| Crystal | Space group | Case | Method | Remark | Result |
|---|---|---|---|---|---|
| ordered Ge0.75Si0.25 | Pmma | - | HSE06 hybrid DFT | - | calculated widest gap in the density of states around EF 0.890 eV; calculated occupied-unoccupied gap 0.890 eV |
| AgNaO | Cmme | neutral V_{Na}, periodic cell with 24 atoms | HSE06 hybrid DFT | - | calculated widest gap in the density of states around EF 1.987 eV; calculated occupied-unoccupied gap 0.000 eV |
| BaMgO2 | P4/nmm | H substituting for O (6-fold site), 1 in 16 | CAM-B3LYP | doubtful: the cell isn't fully relaxed | calculated widest gap in the density of states around EF 4.984 eV; calculated occupied-unoccupied gap 0.000 eV; net spin magnetisation per cell 0.500 μB; maximum site-projected spin moment 0.024 μB |
| K2SiP2 | Ibam | Ge_{Si}, 1/6 substitution | DD-PBE0 | - | calculated widest gap in the density of states around EF 2.333 eV; calculated occupied-unoccupied gap 2.333 eV |
| ZnCaRb2F6 | Fm-3m | neutral F_{i}, periodic cell with 40 atoms | r²SCANh | - | calculated widest gap in the density of states around EF 4.849 eV; calculated occupied-unoccupied gap 2.486 eV; net spin magnetisation per cell 1 μB; maximum site-projected spin moment 0.521 μB |
| MgCu2F8 | I422 | Zn substituting for Cu, 1 in 8 | r2SCAN meta-GGA | doubtful | calculated widest gap in the density of states around EF 1.038 eV |
| In3Al3P5As | P1 | neutral As-on-In antisite (site 1 of 3), 24-atom cell | r2SCAN meta-GGA | - | calculated widest gap in the density of states around EF 0.301 eV; calculated occupied-unoccupied gap 0.301 eV |
| Ag2SeO4 | Fddd | Zn_{Ag}, 1/8 substitution | HSE06 hybrid DFT | - | calculated widest gap in the density of states around EF 1.590 eV; calculated occupied-unoccupied gap 0.000 eV |